Simulation summary

Calculations on a Ga atom (with a share of the trapped electrons; neighbours O at 1.88, 1.91 and 1.95 Å; nearest metal Ga at 2.56 Å; 1.7 Å from the defect) at an O vacancy (charge 0; the missing O was bonded to 1 In and 2 Ga; nearest metals Ga at 1.7 Å, Ga at 1.7 Å, In at 2.5 Å, In at 2.9 Å and Ga at 3.2 Å) in amorphous In-Ga oxide (In:Ga = 1:1) with DFT-r2SCAN (remark: not checked against measurements; a learned potential made the glass; with the core hole its sign may differ) yield a Ga 1s binding energy shift in the initial-state approximation, relative to the Ga mean in the pristine film of -0.08 eV and a ΔE_B(Ga 1s, initial state) with respect to the same site in the defect-free cell of 0.11 eV.
With scalar-relativistic PBE0, we obtain for an isolated Sc⁰–W⁰ atom pair (lowest electronic state found, relative to the separate atoms) (remark: not checked against measurements) an E_int at R = 0.7 Å of 631.9 eV, an E_int at R = 0.8 Å of 368.5 eV and an E_int at R = 0.9 Å of 219.7 eV.
With r2SCAN-D4/SMD//B3LYP-D4 with 12 explicit outer waters, we obtain for the aqueous complexation reaction [Co(H₂O)₆]2+ + CH₄N₂S = [Co(CH₄N₂S)(H₂O)₅]2+ + H₂O (ligand, in any protonation state: thiourea) (remark: the same calculation in ωB97M-V/SMD missed its lab check; the method's mean absolute error on like measurements is 1.9 log units; a structure keeps a stray imaginary mode) a log10 of the stability constant at 25 °C of 0.1.
With r2SCAN+rVV10, we obtain for a neutral C atom on Si's site in clean Si(001)-2×1, strained by −3.0% in its plane (2.22 nm² cell) (remark: its k-points omit Γ, so the gap may be too wide) a highest occupied level of the slab (with C in the fourth atomic layer (under a dimer row), relative to vacuum) of -5.26 eV, a lowest unoccupied level of the slab (with C in the fourth atomic layer (under a dimer row), relative to vacuum) of -4.61 eV, a highest occupied level of the slab (with C in the sixth atomic layer, relative to vacuum) of -5.28 eV and a lowest unoccupied level of the slab (with C in the sixth atomic layer, relative to vacuum) of -4.59 eV.